| Formula | Space group | Method | Result |
|---|---|---|---|
| PdLi | P-6m2, #187 | r2SCAN meta-GGA | elastic tensor component C11 175 GPa; elastic tensor component C12 88.4 GPa; elastic tensor component C13 38.5 GPa; elastic tensor component C33 132 GPa; elastic tensor component C44 22.1 GPa |
| C22H26O6S | Amm2, #38 | r2SCAN+rVV10 | Bader volume averaged over C sites 10.8 Å^3; Bader volume averaged over H sites 5.8 Å^3; Bader volume averaged over O sites 18.0 Å^3; Bader volume averaged over S sites 7.0 Å^3 |
| Ga2PdBa8 | C2/m, #12 | r2SCAN meta-GGA | ΔEf -0.27 eV atom⁻¹ |
| Zn4Ni2Y | P42/mnm, #136 | r2SCAN meta-GGA | volume 14.9 Å^3/atom |
| Cs2LiGdI6 | Fm-3m | r2SCAN+rVV10 | density of states effective mass for electrons 27 m₀; effective density of states in the conduction band at 300 K 3.5e+21 cm^-3; energy distance to the next-lowest conduction band with the same spin orientation 0.04 eV; energy offset to the CBM of the other spin channel 0.68 eV; effective mass (holes) 1.2 m₀; valence-band density-of-states effective mass 4.4 m₀ |
| CaBe2Ge2-type Pt2SrAs2 | - | r2SCAN meta-GGA | lightness in the CIE L*a*b* color space 74; CIELAB a* (+ red, − green) 2; b* value 12; chroma (C*ab) 12 |
| C17H13NO3 | P-1, #2 | r2SCAN+rVV10 | effective mass of electrons 3.90 m₀ |
| ZrHf2Sc | Imm2, #44 | r2SCAN meta-GGA | Sc 3d PDOS at EF (states/eV/Sc atom) 0.53; Hf 5d PDOS at EF (states/eV/Hf atom) 0.62; Zr 4d PDOS at EF (states/eV/Zr atom) 0.47 |
| titanium ditelluride | R-3m, #166 | r2SCAN+rVV10 | total DOS at the Fermi energy calculated with SOC 0.43 per eV per atom |
| Ba4Ag3Ga | Pmm2 | r2SCAN meta-GGA | width of the hyperbolic frequency range 0.00 eV; interband ε2 averaged over 800–2500 nm 29 |
| Al3Pd2Ca | Cmcm, #63 | r2SCAN meta-GGA | principal component of the electric field gradient at the calcium site -1.96 ×10²¹ V/m²; ηQ(Ca) 0.09; Ca quadrupolar coupling constant CQ (absolute value) 1.94 MHz; highest Ca NQR frequency 0.414 MHz; principal component of the electric field gradient at the palladium site -6.55 ×10²¹ V/m²; ηQ(Pd) 0.24 |
| Ce2SbO2 | I4/mmm, #139 | HSE06 hybrid DFT | max abs(m) in Ce atomic spheres 0.85 μB; max abs(m) in Sb atomic spheres 0.13 μB |